DFT results

At the PBE+D3(BJ) level, ZrCl4 in P2/c (-1% uniaxial strain along [100]) shows an E(ε) − E(0) of 0.199 meV/atom and a uniaxial stress (tension positive) of -0.143 GPa. At the PBE level, ordered PtGe<sub>0.5</sub>Si<sub>0.5</sub> in #31 (ε<sub>biax</sub> = -1.5% in the (010) plane) shows an E(ε) − E(0) of 4.822 meV/atom and a mean in-plane stress σ<sub>∥</sub> (positive = tensile) of -3.146 GPa. According to PET-MAD-S 1.6 (machine-learned potential), YScN<sub>2</sub> in #123 (+1.6% [110] uniaxial strain) has an E(ε) − E(0) of 3.088 meV/atom and a uniaxial stress (tension positive) of 4.576 GPa. At the PBE level, AlB<sub>2</sub>N<sub>3</sub> in #36 (shear strain of +1.2% between the [010] and [001] directions) shows an E(ε) − E(0) of 0.793 meV/atom and a shearing stress of 2.885 GPa. According to PBEsol, a two-dimensional structure of ordered MoS<sub>0.5</sub>Se<sub>1.5</sub> (uniaxial strain ε<sub>xx</sub> = -1.5%, x ∥ shortest lattice vector) has an E(ε) − E(0) of 2.796 meV/atom and a uniaxial stress (tension positive) of -1.897 N/m. According to MACE-MPA-0 (machine-learned potential), GdFe4Al8 in I4/mmm (-1.6% biaxial strain in the (001) plane) has an E(ε) − E(0) of 6.291 meV/atom and a mean in-plane stress σ<sub>∥</sub> (positive = tensile) of -4.422 GPa. According to PET-OMAD-S (machine-learned potential), ordered PbS<sub>0.25</sub>Se<sub>0.25</sub>Te<sub>0.5</sub> in #25 (ε<sub>biax</sub> = -0.8% in the (010) plane) has an E(ε) − E(0) of 1.670 meV/atom and a mean in-plane stress σ<sub>∥</sub> (positive = tensile) of -1.128 GPa. At the PBE+D3(BJ) level, TaWMo<sub>2</sub>Se<sub>8</sub> in #25 (ε<sub>biax</sub> = -2.4% in the (010) plane) shows an E(ε) − E(0) of 16.91 meV/atom and a mean in-plane stress σ<sub>∥</sub> (positive = tensile) of -5.698 GPa. According to MACE-MPA-0 (machine-learned potential), CoFe in #25 (ε<sub>biax</sub> = -1% in the (001) plane) has an E(ε) − E(0) of 2.906 meV/atom and a mean in-plane stress σ<sub>∥</sub> (positive = tensile) of -4.091 GPa. At the MACE-MPA-0 (machine-learned potential) level, 27R-silicon carbide (uniaxially strained by +4.5% along [0001], zero transverse strain) shows an E(ε) − E(0) of 33.14 meV/atom and a uniaxial stress (tension positive) of 21.33 GPa. According to PBEsol, anatase-type ZrO2 in I41/amd (-1.5% biaxial strain in the (001) plane) has an E(ε) − E(0) of 5.272 meV/atom and a mean in-plane stress σ<sub>∥</sub> (positive = tensile) of -3.785 GPa. At the PET-MAD-S 1.6 (machine-learned potential) level, Ag3VO4 in C2/c (+3% biaxial strain in the (001) plane) shows an E(ε) − E(0) of 4.431 meV/atom and a mean in-plane stress σ<sub>∥</sub> (positive = tensile) of 1.522 GPa. According to PET-OMat-S (machine-learned potential), ordered Ge<sub>0.25</sub>Si<sub>0.75</sub> in #156 ((10-10)-plane biaxial strain: +2%, cell clamped out of plane) has an E(ε) − E(0) of 9.872 meV/atom and a mean in-plane stress σ<sub>∥</sub> (positive = tensile) of 3.649 GPa. At the SevenNet-0 (machine-learned potential) level, W<sub>6</sub>C<sub>5</sub> in #12 (+0.5% [100] uniaxial strain) shows an E(ε) − E(0) of 0.066 meV/atom and a uniaxial stress (tension positive) of 0.346 GPa. At the MACE-MPA-0 (machine-learned potential) level, sphalerite zinc telluride (uniaxially strained by +3% along [110], zero transverse strain) shows an E(ε) − E(0) of 6.245 meV/atom and a uniaxial stress (tension positive) of 2.161 GPa. According to PBE, a two-dimensional structure of CaH<sub>2</sub>O<sub>2</sub> (in-plane ε<sub>xx</sub> = ε<sub>yy</sub> = -3%) has an E(ε) − E(0) of 9.370 meV/atom and an average in-plane stress (tensile positive) of -2.044 N/m. At the PET-MAD-S 1.6+D3(BJ) (machine-learned potential) level, GaAl<sub>2</sub>P<sub>3</sub> in #21 ((010)-plane biaxial strain: -3%, cell clamped out of plane) shows an E(ε) − E(0) of 22.71 meV/atom and a mean in-plane stress σ<sub>∥</sub> (positive = tensile) of -6.457 GPa. At the PET-OMAD-S (machine-learned potential) level, ScNbVMo in #6 (+0.75% [100] uniaxial strain) shows an E(ε) − E(0) of 0.250 meV/atom and a uniaxial stress (tension positive) of 0.656 GPa. According to SevenNet-0 (machine-learned potential), ZrMoN<sub>2</sub> in #187 (ε<sub>biax</sub> = -2% in the (10-10) plane) has an E(ε) − E(0) of 9.790 meV/atom and a mean in-plane stress σ<sub>∥</sub> (positive = tensile) of -7.036 GPa. According to PET-OMAD-S (machine-learned potential), ordered Ga<sub>0.5</sub>Al<sub>0.5</sub>P<sub>0.5</sub>As<sub>0.5</sub> in #160 (ε<sub>biax</sub> = -1% in the (11-20) plane) has an E(ε) − E(0) of 1.935 meV/atom and a mean in-plane stress σ<sub>∥</sub> (positive = tensile) of -1.474 GPa. At the PET-OMat-S+D3(BJ) (machine-learned potential) level, Ca<sub>3</sub>GeS in #74 (-1.5% [010] uniaxial strain) shows an E(ε) − E(0) of 1.107 meV/atom and a uniaxial stress (tension positive) of -0.880 GPa. At the PET-OMat-S (machine-learned potential) level, Co3Cu2 in P3m1 (+2% biaxial strain in the (0001) plane) shows an E(ε) − E(0) of 9.336 meV/atom and a mean in-plane stress σ<sub>∥</sub> (positive = tensile) of 6.435 GPa. At the PBEsol level, CSi<sub>2</sub>N<sub>4</sub> in #11 (+1% [010] uniaxial strain) shows an E(ε) − E(0) of 1.318 meV/atom and a uniaxial stress (tension positive) of 4.669 GPa. At the r2SCAN+rVV10 level, Sn<sub>2</sub>Sb<sub>2</sub>Te<sub>5</sub> in #160 (ε<sub>biax</sub> = +2% in the (0001) plane) shows an E(ε) − E(0) of 5.609 meV/atom and a mean in-plane stress σ<sub>∥</sub> (positive = tensile) of 1.316 GPa.